DFT results

[r2SCAN] SiZr2 (space group I4/mcm, #140), Vac_{Zr} center (remark: this method missed its lab check on diffusion in compounds; uses lower magnetic states in which it wasn't relaxed): effective defect formation energy in the stoichiometric compound at 300 °C = 3.82 eV
[RPBE] Al vacancy on Al-terminated L12 Al3Sc(110), unreconstructed, termination with the lowest surface energy (remark: not checked against measurements): effective formation energy with chemical potentials set by the stoichiometric bulk crystal at 300 °C = 0.31 eV
[RPBE] Si vacancy on Ni-terminated δ-Ni2Si(100), unreconstructed, termination with the lowest surface energy (remark: not checked against measurements; its lowest form is Ni vacancy plus Ni on Si's site): effective formation energy with chemical potentials set by the stoichiometric bulk crystal at 300 °C = 1.36 eV
[RPBE] adsorbed silicon atom on the Si-terminated surface of (0001)-oriented R-3m CaSi2, unreconstructed, termination with the lowest surface energy (remark: not checked against measurements; this ideal face wouldn't be stable in equilibrium): effective formation energy with chemical potentials set by the stoichiometric bulk crystal at 300 °C = 0.09 eV
[r2SCAN] vacant Si site on the Si-terminated (010) facet of TiSi2 in the C49 structure, unreconstructed, termination with the lowest surface energy (remark: not checked against measurements; this ideal face wouldn't be stable in equilibrium): effective formation energy with chemical potentials set by the stoichiometric bulk crystal at 300 °C = 0.27 eV
[r2SCAN] aluminum vacancy on a D022-structured Al3Hf surface with (112) orientation and an outermost Al layer, surface atoms repositioned to the most stable arrangement identified in the cell of the ideal termination (remark: not checked against measurements; its lowest form is Hf vacancy plus Hf on Al's site): effective formation energy with chemical potentials set by the stoichiometric bulk crystal at 300 °C = 1.05 eV
[RPBE] Al adatom on Al-terminated θ-CuAl2(110), surface atoms repositioned to the most stable arrangement identified in the cell of the ideal termination (remark: not checked against measurements): effective formation energy with chemical potentials set by the stoichiometric bulk crystal at 300 °C = 0.32 eV
[PBEsol] Sc_ad on Al-terminated ScAl(100) (CsCl prototype), unreconstructed, termination with the lowest surface energy (remark: not checked against measurements; its lowest form is Sc on Al's site plus Al adatom): effective formation energy with chemical potentials set by the stoichiometric bulk crystal at 300 °C = 0.85 eV
[RPBE] Al adatom on Al-terminated A15 Mo3Al(210), unreconstructed, termination with the lowest surface energy (remark: not checked against measurements; may include the magnetism of the slab's underside; this ideal face wouldn't be stable in equilibrium): effective formation energy with chemical potentials set by the stoichiometric bulk crystal at 300 °C = -0.96 eV
[r2SCAN] LaSi2 (space group I4_1/amd, #141), paired La and Si vacancies (remark: this method missed its lab check on diffusion in compounds): effective defect formation energy in the stoichiometric compound at 300 °C = 1.51 eV
[r2SCAN] surface vacancy V_Li on L1_2-structured Al3Li(111) with both Al and Li in the top layer, surface atoms repositioned to the most stable arrangement identified in the cell of the ideal termination (remark: not checked against measurements; its lowest form is Al vacancy plus Al on Li's site; this form of the face wouldn't be stable in equilibrium): effective formation energy with chemical potentials set by the stoichiometric bulk crystal at 300 °C = 0.56 eV
[RPBE] Cu monovacancy on the mixed Al–Cu termination of C2/m CuAl(100), ideal truncation of the bulk, most favorable termination, lattice angle β = 125° (remark: not checked against measurements; this ideal face wouldn't be stable in equilibrium): effective formation energy with chemical potentials set by the stoichiometric bulk crystal at 300 °C = 0.01 eV
[PBEsol] Zr monovacancy on the mixed Al–Zr termination of P6/mmm Zr4Al3(10-11), surface atoms repositioned to the most stable arrangement identified in the cell of the ideal termination (remark: not checked against measurements): effective formation energy with chemical potentials set by the stoichiometric bulk crystal at 300 °C = 0.83 eV
[RPBE] Zr adatom on the Si/Zr-terminated (111) surface of CrB-type ZrSi, unreconstructed, termination with the lowest surface energy (remark: not checked against measurements; uses lower magnetic states in which it wasn't relaxed): effective formation energy with chemical potentials set by the stoichiometric bulk crystal at 300 °C = 2.56 eV
[RPBE] Si3Ti5 (space group P6_3/mcm, #193), paired Ti and Si vacancies (remark: the same calculation in r2SCAN missed its lab check on diffusion in compounds; uses lower magnetic states in which it wasn't relaxed): effective defect formation energy in the stoichiometric compound at 300 °C = 4.02 eV